tetragonal ordered In2.5Ga0.5S4 in I-4 by r2SCAN -> maximum phonon frequency 329 1/cm, phonon band centre 165 1/cm, Debye temperature from the mean lattice vibrational frequency 317 K, maximum phonon gap width Δω_max 12 1/cm, zero-point energy 30.7 meV atom⁻¹, cv at 298 K 0.363 J/g·K
trigonal CeSiBO5 in P31 by r2SCAN+U -> maximum phonon frequency 1159 1/cm, frequency of the uppermost LO branch as q → 0 1145 1/cm, phonon band centre 521 1/cm, Debye temperature from the mean lattice vibrational frequency 999 K, maximum phonon gap width Δω_max 27 1/cm, zero-point energy 96.9 meV atom⁻¹
monoclinic Na5ReO6 in C2/m by r2SCAN -> maximum phonon frequency 783 1/cm, phonon band centre 328 1/cm, Debye temperature from the mean lattice vibrational frequency 630 K, maximum phonon gap width Δω_max 36 1/cm, zero-point energy 61.1 meV atom⁻¹, cv at 298 K 0.599 J/g·K
triclinic MgIn2(BO3)2 in P-1 by r2SCAN -> maximum phonon frequency 1415 1/cm, frequency of the uppermost LO branch as q → 0 1415 1/cm, phonon band centre 476 1/cm, Debye temperature from the mean lattice vibrational frequency 914 K, maximum phonon gap width Δω_max 184 1/cm, zero-point energy 88.6 meV atom⁻¹
tetragonal Sm2MgGe2 in P4/mbm by r2SCAN -> maximum phonon frequency 239 1/cm, phonon band centre 144 1/cm, Debye temperature from the mean lattice vibrational frequency 276 K, maximum phonon gap width Δω_max 21 1/cm, zero-point energy 26.7 meV atom⁻¹, cv at 298 K 0.254 J/g·K
antifluorite K2Te by r2SCAN+rVV10 -> maximum phonon frequency 144 1/cm, frequency of the uppermost LO branch as q → 0 144 1/cm, phonon band centre 92 1/cm, Debye temperature from the mean lattice vibrational frequency 177 K, maximum phonon gap width Δω_max 0 1/cm, zero-point energy 17.2 meV atom⁻¹
orthorhombic perovskite SrSnO3 in Pnma by r2SCAN -> maximum phonon frequency 751 1/cm, phonon band centre 311 1/cm, Debye temperature from the mean lattice vibrational frequency 597 K, maximum phonon gap width Δω_max 54 1/cm, zero-point energy 57.9 meV atom⁻¹, cv at 298 K 0.396 J/g·K
tetragonal TbPd2Ge2 in I4/mmm by r2SCAN -> maximum phonon frequency 273 1/cm, phonon band centre 134 1/cm, Debye temperature from the mean lattice vibrational frequency 257 K, maximum phonon gap width Δω_max 36 1/cm, zero-point energy 24.9 meV atom⁻¹, cv at 298 K 0.231 J/g·K
hexagonal La3WO6(BO3) in P63 by r2SCAN -> maximum phonon frequency 1321 1/cm, frequency of the uppermost LO branch as q → 0 1321 1/cm, phonon band centre 388 1/cm, Debye temperature from the mean lattice vibrational frequency 744 K, maximum phonon gap width Δω_max 309 1/cm, zero-point energy 72.1 meV atom⁻¹
tetragonal ordered MgTe0.5Se0.5 in I-42d by r2SCAN+rVV10 -> maximum phonon frequency 320 1/cm, frequency of the uppermost LO branch as q → 0 320 1/cm, phonon band centre 176 1/cm, Debye temperature from the mean lattice vibrational frequency 338 K, maximum phonon gap width Δω_max 81 1/cm, zero-point energy 32.7 meV atom⁻¹
hexagonal LaPd5 in P6/mmm by r2SCAN -> maximum phonon frequency 276 1/cm, phonon band centre 123 1/cm, Debye temperature from the mean lattice vibrational frequency 235 K, maximum phonon gap width Δω_max 0 1/cm, zero-point energy 22.8 meV atom⁻¹, cv at 298 K 0.215 J/g·K
cubic Gd3CCl3 in I4132 by r2SCAN (remark: may be too low, without LO-TO splitting) -> maximum phonon frequency 405 1/cm
monoclinic KLiPO3F·H2O in P21/c by r2SCAN -> maximum phonon frequency 3493 1/cm, frequency of the uppermost LO branch as q → 0 3493 1/cm, phonon band centre 679 1/cm, Debye temperature from the mean lattice vibrational frequency 1303 K, maximum phonon gap width Δω_max 1699 1/cm, zero-point energy 126.3 meV atom⁻¹
cubic Cr3B7O13I boracite by r2SCAN+U -> maximum phonon frequency 1262 1/cm, phonon band centre 606 1/cm, Debye temperature from the mean lattice vibrational frequency 1163 K, maximum phonon gap width Δω_max 6 1/cm, zero-point energy 112.8 meV atom⁻¹, cv at 298 K 0.577 J/g·K
CrN in Cmcm by r2SCAN -> maximum phonon frequency 691 1/cm, phonon band centre 423 1/cm, Debye temperature from the mean lattice vibrational frequency 812 K, maximum phonon gap width Δω_max 0 1/cm, zero-point energy 78.7 meV atom⁻¹, cv at 298 K 0.533 J/g·K
Fr2AgCmCl6 in Fm-3m by r2SCAN+rVV10 -> maximum phonon frequency 296 1/cm, phonon band centre 104 1/cm, Debye temperature from the mean lattice vibrational frequency 200 K, maximum phonon gap width Δω_max 87 1/cm, zero-point energy 19.4 meV atom⁻¹, cv at 298 K 0.238 J/g·K
triclinic BaDyFe4O7 in P1 by r2SCAN+U -> maximum phonon frequency 649 1/cm, frequency of the uppermost LO branch as q → 0 637 1/cm, phonon band centre 289 1/cm, Debye temperature from the mean lattice vibrational frequency 554 K, maximum phonon gap width Δω_max 8 1/cm, zero-point energy 53.7 meV atom⁻¹
CaCuMg30O32 in P4/mmm by r2SCAN -> maximum phonon frequency 705 1/cm, frequency of the uppermost LO branch as q → 0 696 1/cm, phonon band centre 391 1/cm, Debye temperature from the mean lattice vibrational frequency 751 K, maximum phonon gap width Δω_max 7 1/cm, zero-point energy 72.8 meV atom⁻¹
triclinic ordered BaSe1.5S0.5 in P1 by r2SCAN+rVV10 -> maximum phonon frequency 369 1/cm, frequency of the uppermost LO branch as q → 0 358 1/cm, phonon band centre 121 1/cm, Debye temperature from the mean lattice vibrational frequency 233 K, maximum phonon gap width Δω_max 101 1/cm, zero-point energy 22.6 meV atom⁻¹
monoclinic K2Sb4O11 in C2/m by r2SCAN -> maximum phonon frequency 856 1/cm, phonon band centre 365 1/cm, Debye temperature from the mean lattice vibrational frequency 701 K, maximum phonon gap width Δω_max 0 1/cm, zero-point energy 68.0 meV atom⁻¹, cv at 298 K 0.429 J/g·K
monoclinic Ca2Nb3O8 in C2/m by r2SCAN (remark: has imaginary modes; may be too low, without LO-TO splitting) -> maximum phonon frequency 746 1/cm
Li2CdSiO4 in Pnma by r2SCAN -> maximum phonon frequency 997 1/cm, frequency of the uppermost LO branch as q → 0 997 1/cm, phonon band centre 436 1/cm, Debye temperature from the mean lattice vibrational frequency 837 K, maximum phonon gap width Δω_max 188 1/cm, zero-point energy 81.1 meV atom⁻¹
orthorhombic U2O(PO4)2 in Cmce by r2SCAN+U -> maximum phonon frequency 1245 1/cm, phonon band centre 436 1/cm, Debye temperature from the mean lattice vibrational frequency 836 K, maximum phonon gap width Δω_max 170 1/cm, zero-point energy 81.0 meV atom⁻¹, cv at 298 K 0.331 J/g·K
monoclinic KLiTiSe3 in C2/c by r2SCAN+rVV10 -> maximum phonon frequency 398 1/cm, frequency of the uppermost LO branch as q → 0 398 1/cm, phonon band centre 162 1/cm, Debye temperature from the mean lattice vibrational frequency 310 K, maximum phonon gap width Δω_max 6 1/cm, zero-point energy 30.1 meV atom⁻¹